{"formula": "NaLi2Ba3H9", "sg": "P-3m1, #164", "xc": "DFT (r2SCAN)", "electron occupation of the 5p subshell per barium atom": 6.0, "mean energy of the filled barium 5p states measured from the valence band edge [eV]": -12.24, "electron occupation of the 1s subshell per hydrogen atom": 1.6, "mean energy of the filled hydrogen 1s states measured from the valence band edge [eV]": -1.69}
{"formula": "MnPt5", "sg": "C2/m, #12", "xc": "DFT (r2SCAN)", "slope of ln(magnetic moment) vs. ln(volume)": 0.40, "B [GPa]": 236}
{"formula": "EuCuGa3", "sg": "I4mm", "xc": "DFT (r2SCAN)", "ε_1 at 633 nm": -5.3, "dielectric loss factor ε″ at 633 nm wavelength": 23}
{"formula": "TiV5Mo4", "sg": "P4/mmm, #123", "xc": "DFT (r2SCAN)", "perceptual lightness L*": 81, "CIELAB a*": -2, "colour coordinate b*": 4, "CIE 1976 a,b chroma": 4}
{"formula": "La5RhAg4", "sg": "P4/mmm, #123", "xc": "DFT (r2SCAN)", "optical absorption per unit volume of a small spherical particle in water between 400 and 700 nm [μm²/μm³]": 22, "optical absorption per unit volume of a small spherical particle in water between 700 and 1350 nm [μm²/μm³]": 8.4}
{"formula": "La2IrPd3Al4", "sg": "P-4m2, #115", "xc": "DFT (r2SCAN)", "perceptual lightness L*": 81, "CIELAB a*": -4, "colour coordinate b*": 12, "CIE 1976 a,b chroma": 12}
{"formula": "half-Heusler MgPtSn", "xc": "hybrid DFT (HSE06)", "calculated E_gap [eV]": 0.00}
{"formula": "sodium lanthanum sulfate", "sg": "P-1, #2", "xc": "r2SCAN with spin–orbit coupling", "magnitude of the valence-band spin splitting [meV]": 0.00, "valence-band linear Rashba/Dresselhaus spin-splitting coefficient [eV Å]": 0.00, "conduction-band spin splitting Δ_c [meV]": 0.00, "spin-splitting strength α in the conduction band [eV Å]": 0.00}